ordered Hf1.5Zr0.5O in Imma / GGA-PBEsol (remark: doubtful: the cell and its end members may not have kept one structure) / energy of mixing ΔE_mix (reference states: Zr2O and Hf2O, both in space group P42/mnm): 0.597 meV per atom